Computed values

compound  symmetry  theory  electron effective mass m* [m₀]
InK2Rb3Br6  No. 12  r²SCAN+rVV10  0.73
ULi2NaSe4  No. 139  DFT (r2SCAN)  3.80
Zn2MnCl6  C2/c  r²SCAN+U+rVV10  0.51
AuNa2P  No. 63  DFT (r2SCAN)  0.18
C6H6CuIN2O  No. 14  r²SCAN+rVV10  6.10
Mg2AgCs2F7  No. 139  DFT (r2SCAN)  0.79
HoTmO2CN2  No. 156  DFT (r2SCAN)  0.70
HfZrO4 (HZO)  No. 115  DFT (r2SCAN)  0.99